First-principles data

At the SG4 level, a (0 0 1)-oriented surface of orthorhombic indium(II) iodide (space group Pnna, orthorhombic) (d_slab = 5.5 Å) shows an E_vac − E_VBM of 6.0 eV.